* Y substitution for Hf at the (110) twin boundary in m-HfO2, Hf-site substitution at 2.0 Å from the boundary plane, charge -1, 1.15 nm² per solute atom: r2SCAN (remark: not checked against measurements; no finite-size charge correction) segregation energy from a substitutional site in bulk HfO2 (negative if bound) -0.50 eV